DFT results

H at the Σ13 (320)[001] symmetric tilt grain boundary in fcc Cu, most stable site, one solute atom per 0.69 nm²; r²SCAN; shortest H–Cu interatomic distance involving the solute: 1.85 Å; net Bader charge of the H solute: -0.29 e; V_Vor(H solute): 7.5 Å^3